Calculated properties

1. FeAl₂ [Fddd], (001)-oriented surface, terminated by FeAl₂ over FeAl₂, from the bulk band edges: r²SCAN electron affinity 4.14 eV
2. NaICl4 [C2/c]: HSE06 theoretical Eg (monolayer) 3.59 eV